First-principles data

Formula & Space group & Case & Functional & Remark & Result \\
\hline
ordered CdSe$_{0.6}$Te$_{0.4}$ & No. 160 & uniaxial strain ∥ [0001]: +1.5% & r²SCAN & without LO-TO splitting & highest-frequency Γ mode without LO–TO splitting 192 1/cm \\
ordered Cd$_{0.25}$Zn$_{0.75}$O & No. 115 & uniaxial strain ∥ [001]: +1% & MACE-MPA-0 (machine-learned potential) & - & strain energy 0.218 meV atom⁻¹; uniaxial normal stress (compression negative) 0.529 GPa \\
ReFeB$_{2}$ & No. 38 & - & optB88-vdW & doubtful: it includes the strain energy of another functional's geometry & formation energy from the elements -0.23 eV atom⁻¹ \\
BaH2 & Pnma & - & GGA-PBEsol & - & G$_{VRH}$ 16.77 GPa; E$_{Hill}$ 42.83 GPa; isotropic Poisson ratio (VRH) 0.277; longitudinal wave velocity of the polycrystalline aggregate 3.511 km s⁻¹; polycrystalline shear wave velocity 1.951 km s⁻¹ \\